Computed values

Q: What does r2SCAN give for cubic bismuth(III) carbonate in I2_13?
A: The n(Bi 6s) per atom summed over filled states is 1.9, the bismuth 6s band centre (filled states only, valence band top at zero) is -8.21 eV, the n(Bi 6p) per atom summed over filled states is 1.2, the bismuth 6p band centre (filled states only, valence band top at zero) is -4.38 eV, the n(C 2p) per atom summed over filled states is 1.4 and the carbon 2p band centre (filled states only, valence band top at zero) is -5.86 eV.

Q: What does r2SCAN give for orthorhombic Nb12WAl3 in Pmmm?
A: The unscreened free-carrier plasma energy ħω_p is 2.98 eV, the minimum Drude plasma frequency over polarization directions is 2.78 eV, the lowest plasmon excitation energy is 20.30 eV, the Q_LSP (−ε′/ε″) at 633 nm is 0.23, the solar absorptance αs (opaque) is 34 % and the luminous transmittance of a 10 nm thick film is 16 %.